First-principles data

compound & case & theory & deformation energy of the surface [eV] & deformation energy of the adsorbate [eV] & interaction energy of the deformed adsorbate and surface [eV] & nonlocal dispersion term of the adsorption energy [eV] \\
\hline
GaMe3 adsorbed on hydroxylated MgO(111), with 13.1 bridging OH per nm² & coverage 1.09 per nm², intact & r2SCAN+rVV10 & 0.56 & 0.55 & -2.21 & -0.36 \\